According to r2SCAN+rVV10, a disordered solid solution of HfSe2.25S0.75 (P2_1/m) has a mixing energy of 7.5 meV/atom, an interaction parameter of 0.053 eV per shared site, a density of 6.89 g/cm³ and a volume above Vegard's law of 0.6 %. At the HSE06 level, the Zn2P2S6(010) surface (C2/m) (ZnS2 termination above P2S2, from the bulk band edges) shows an electron affinity of 3.3 eV. At the r²SCAN level, the TiNiIrPt(001) surface (Pmmm) (a half layer of NiPt termination above TiIr) shows a tensile surface stress averaged over directions of 1.6 N/m. According to HSE06, the silicon–silicon complex (Si_Zn–Si_Zn) in wurtzite ZnO (remark: Si_Zn–Si_Zn(+4) may not be converged; at or just beyond a band edge in HSE06) has a transition level above valence band (+4/+2) of 2.54 eV and a transition level below conduction band (+4/+2) of -0.01 eV. According to r2SCAN+rVV10 with HSE06 band edges, chromium substituting for zirconium (Cr_Zr) in CsKZrS3 (C2/c) (remark: further charges may be stable) has a zero phonon line (hole capture at charge -1) of 1.75 eV, a relaxation energy (hole capture at charge -1) of 0.68 eV, a mean phonon energy (hole capture at charge -1) of 28 meV, a lower bound on the Huang Rhys factor (hole capture at charge -1) of 24.6, a classical barrier to nonradiative capture (hole capture at charge -1) of 0.42 eV and an emission peak if radiative (hole capture at charge -1) of 1.07 eV. According to r2SCAN+rVV10 with HSE06 band edges, antimony substituting for germanium (Sb_Ge) in K2GeAs2 (Ibam) (at the defect's most favorable μ limit) has a formation energy with Fermi level in mid gap of 1.05 eV. According to r²SCAN, Sc3Te (Cmcm) has a nearest neighbours (Sc–Te) of 2.91 Å. At the r2SCAN+rVV10 level, a disordered solid solution of Bi2S1.875Se1.125 (Pnma) shows a mixing energy of 6.8 meV/atom, an interaction parameter of 0.049 eV per shared site, a density of 7.12 g/cm³ and a volume above Vegard's law of 0.4 %. At the r²SCAN level, the (001) surface of Ni3Sb (Pmmn) (ending in NiSb over 2 Ni) shows an outer atoms move out from slab middle (Ni) of -0.17 Å and an outer atoms move out from slab middle (Sb) of 0.09 Å. According to r²SCAN, a neutral O vacancy in SrAl2O4 (P63) (site 6c at 0.09 0.37 0.51, O-rich) has a defect formation energy of 6.4 eV. At the r²SCAN level, the pentlandite-type Co8RhS8(110) surface (a half layer of Co4S4 termination above Co4RhS4) shows a tensile surface stress averaged over directions of -0.6 N/m. According to r2SCAN with HSE06 band edges, Te on Sb's site in half-Heusler VRuSb (F-43m) has a transition level above valence band (+1/0) of 1.16 eV and a transition level below conduction band (+1/0) of 0.00 eV. At the r2SCAN+rVV10 with HSE06 band edges level, Co on Mg's site in MgCd3Te4 (P-43m) shows a unpaired electrons (charge 0) of 3 and a unpaired electrons (charge -1) of 2. At the HSE06 level, the magnesium–magnesium complex (Mg_Zr–Mg_Zr) in monoclinic ZrO2 (remark: the host may rearrange around Mg_Zr–Mg_Zr(-1)) shows a binding energy (positive if they attract) (Mg_Zr(-1) + Mg_Zr(0) → Mg_Zr–Mg_Zr(-1)) of 1.23 eV. According to r2SCAN+rVV10, the ordered Mg0.25Hg0.75Se(210) surface (P-43m) (a half layer of Hg termination above a half layer of Se, Mg (out of MgHg) and 2 Se, from the bulk band edges) has an electron affinity of 5.3 eV. At the r2SCAN+rVV10 with HSE06 band edges level, N on O's site in tetragonal BiOCl (P4/nmm) shows a zero phonon line (electron capture at charge 0) of 2.64 eV, a relaxation energy (electron capture at charge 0) of 0.70 eV, a mean phonon energy (electron capture at charge 0) of 30 meV, a lower bound on the Huang Rhys factor (electron capture at charge 0) of 23.0, a classical barrier to nonradiative capture (electron capture at charge 0) of 1.33 eV and an emission peak if radiative (electron capture at charge 0) of 1.93 eV. According to HSE06, nitrogen substituting for oxygen (N_O) in γ-Ca2SiO4 (Pnma) (Wyckoff position 4c at (0.41, 0.25, 0.25)) has a transition level above valence band (+1/0) of 1.08 eV, a transition level below conduction band (+1/0) of 4.86 eV, a transition level above valence band (0/-1) of 2.85 eV and a transition level below conduction band (0/-1) of 3.10 eV. At the HSE06 level, a tellurium vacancy (V_Te) in InSiTe3 (C2/m) (on the 4i (0.25, 0, 0.26) site) (remark: further charges may be stable) shows a transition level above valence band (+2/0) of 0.39 eV and a transition level below conduction band (+2/0) of 0.71 eV. According to r²SCAN, the Hf2Pt2InSb(001) surface (I-42d) (2 Pt termination above Hf2InSb and, on the other side, Hf2InSb termination above 2 Pt) has a mean surface energy of 2.07 J/m² and a mean tensile surface stress averaged over directions of 1.5 N/m. According to r2SCAN with HSE06 band edges, a zirconium vacancy (V_Zr) in Zr2ON2 (P1) (1a site at x = 0.79, y = 0.32, z = 0.04, growth conditions giving the lowest defect formation energy) (remark: further charges may be stable) has a formation energy with Fermi level at valence band top (charge +4) of 2.78 eV, a formation energy with Fermi level at valence band top (charge +3) of 3.79 eV, a formation energy with Fermi level at valence band top (charge +2) of 4.82 eV, a formation energy with Fermi level at valence band top (charge +1) of 6.13 eV, a formation energy with Fermi level at valence band top (charge 0) of 7.59 eV and a formation energy with Fermi level at valence band top (charge -1) of 9.26 eV. At the r2SCAN with HSE06 band edges level, N on O's site in La2O2Te (I4/mmm) shows a transition level above valence band (0/-1) of 0.02 eV and a transition level below conduction band (0/-1) of 2.76 eV. According to r2SCAN+U, the trirutile-type NiSb2O6(110) surface (3 O termination above Ni2Sb4O6, from the bulk band edges) has an ionization energy of 8.4 eV. At the DD-RSH-CAM level, O on N's site in zinc-blende GaN (F-43m) shows a transition level above valence band (+1/0) of 3.40 eV and a transition level below conduction band (+1/0) of 0.03 eV. Experimentally, GaN (P63mc) has a defect level below the conduction band of 0.03 eV (for O, donor, N site) and a defect level below the conduction band of 32.6 meV (for O, shallow donor, tentative O assignment, optical measurements). According to r²SCAN, dilute-limit Ga incorporation in TiW7 (P4/mmm) (remark: it replaces W) has a heat of solution at saturation of 1.51 eV and a change of volume of -0.3 Å³ per solute atom. At the r²SCAN level, the La4CoSnBi(110) surface (Cmcm) (Co termination above Bi) shows a work function of 3.5 eV. According to HSE06, As on Ga's site next to B on Ga's site in zinc-blende GaAs (F-43m) has a binding energy (positive if they attract) (Fermi level at the valence band's top) of 0.00 eV, a binding energy (positive if they attract) (Fermi level at mid-gap) of 0.10 eV, a binding energy (positive if they attract) (Fermi level at the conduction band's bottom) of 0.19 eV and a binding energy (positive if they attract) (between neutral defects) of 0.19 eV. According to r²SCAN, the Ho3PON4(112) surface (I4/mcm) (a half layer of P2O2 termination above N) has an outer atoms move out from slab middle (P) of -0.29 Å and an outer atoms move out from slab middle (O) of -0.31 Å. According to r²SCAN, the (100) surface of Fe7Pt (Im-3m) (ending in Fe3Pt over 4 Fe) has a work function of 4.2 eV. At the HSE06 level, the NbVF6(101) surface (P-1) (a half layer of F termination above F, from the bulk band edges) shows an ionization energy of 5.6 eV. At the r2SCAN+U level, Fe2O(BO3) warwickite (P2_1/c) shows a net moment of 0.0 μB/atom. At the r2SCAN with HSE06 band edges level, silicon substituting for boron (Si_B) in BaHf(BO3)2 (R-3c) shows a zero phonon line (hole capture at charge 0) of 3.70 eV, a relaxation energy (hole capture at charge 0) of 1.95 eV, a mean phonon energy (hole capture at charge 0) of 54 meV, a lower bound on the Huang Rhys factor (hole capture at charge 0) of 36.3, a classical barrier to nonradiative capture (hole capture at charge 0) of 0.39 eV and an emission peak if radiative (hole capture at charge 0) of 1.75 eV. According to HSE06, the LaCrSe3(101) surface (Pnma) (Se termination above La, from the bulk band edges) has an electron affinity of 4.7 eV.